Calculated properties

With GGA-PBEsol, we obtain for MgZn2C3N6 (C2/m, #12) (remark: doubtful: it relaxed to a cell whose proportions differ from the given one's by over 8%) an electron effective mass of 0.78 m_e.
With optB86b-vdW, we obtain for Mn2SnSe4 (Cmmm, #65) (remark: doubtful: it includes the strain energy of another functional's geometry) a formation energy from the elements of -0.33 eV atom⁻¹.
Calculations on Sc4Se5S (Fdd2, #43) with LDA (remark: doubtful: it includes the strain energy of another functional's geometry) yield an enthalpy of mixing ΔH_mix from the Fddd end members Sc2S3 and Sc2Se3 of 2.380 meV atom⁻¹.
With PBEsol+SOC, we obtain for CoNi2Ga (P4/mmm) a density of states within about 0.4 eV of the Fermi energy of 1.214 states/eV per atom, a largest on-site spin moment of 1.308 μB and a largest orbital moment magnitude on any atom of 0.100 μB.
With GGA-PBEsol, we obtain for ScAgSe2 (P-421m) a formation energy from the elements of -1.09 eV atom⁻¹.
Calculations on GeSi6C7 (I-4m2, #119) with GGA-PBEsol yield a C13 of 134.9 GPa, a C33 of 377.1 GPa, a C44 of 233.4 GPa, a νH of 0.174, an estimated Vickers hardness (empirical correlation) of 27.28 GPa and a longitudinal sound speed in the polycrystalline material of 11.19 km s⁻¹.
Calculations on CaSe2 (Cmcm, #63) with r²SCAN (remark: doubtful: the k-mesh, or the interpolation on it, may be too coarse) yield a mean nearest-neighbour distance of 2.670 angstrom and a first-shell ⟨d⟩ at the Se site of 2.498 angstrom.
Calculations on Nb2HfC3 (Immm, #71) with HSE yield a V/N of 11.5 Å^3/atom.